We ran r²SCAN on WMoIrPt intermetallic (No. 25) (uniaxial strain ∥ [001]: -2%) (remark: doubtful) and found that its energy relative to the unstrained cell is 9.672 meV/atom.
We ran SCAN on InBN2 (R3m) and found that its hole mass (harmonic mean over directions) is 0.351 m_e.
When SrTiNi2As2 (strontium titanium nickel arsenide) (No. 160) is calculated with PBEsol, the volume is 18.0 Å³ per atom.
When Mg4SeTe3 (Cm) (+1.5% biaxial strain in the (001) plane) is calculated with PBE, the lattice constant a is 16.86 Å, the lattice constant b is 4.586 Å, the lattice constant c is 7.746 Å, the density is 3.541 g/cm³, the mean distance to the nearest neighbour is 2.720 Å and the shortest distance from Se to its first shell of neighbours is 2.639 Å.
When AlBP2 (No. 160) (at p = 3 GPa) is calculated with PBE, the volume is 16.0 Å³ per atom.
When EuReSbBi (No. 139) is calculated with PBEsol, the net moment is 1.67 μB per atom.
We ran PBE on SnSi3 (tin silicide) (No. 51) and found that its lattice constant a is 3.994 Å, its lattice constant b is 4.084 Å, its lattice constant c is 11.64 Å, its density is 3.551 g/cm³, its mean distance to the nearest neighbour is 2.440 Å and its shortest distance from Si to its first shell of neighbours is 2.393 Å.
We ran MACE-MPA-0 (machine-learned potential) on MnFeNi2 intermetallic (No. 44) ((001) biaxial strain, ε = +1.5%) and found that its energy relative to the unstrained cell is 4.049 meV/atom and its mean in-plane stress, positive in tension is 3.527 GPa.